compound  space group  theory  calculated VBM–CBM gap [eV]  experimental value
tetragonal KGaSnS4 (potassium gallium tin sulfide)  I-4, No. 82  DD-RSH-CAM  4.4  KGaSnS4 (cubic, Pa-3): band gap 2.1 eV